With r2SCAN+rVV10, we obtain for a surface O atom (bonded to 2 Hf, and to C of the adsorbate; 0.8 Å below the adsorbate-free surface's top heavy atom) beside intact adsorbed CF3COOH on monoclinic HfO2(-111) hydroxylated to 2.3 bridged and 2.3 terminal OH groups/nm² (at a coverage of 0.76/nm²) (remark: at best metastable, as a reacted form is lower; a bond of the surface opens) a shortest bond length O-Hf of 2.16 Å, a longest bond length O-Hf of 2.19 Å and a bond length O-C (to the adsorbate) of 1.42 Å.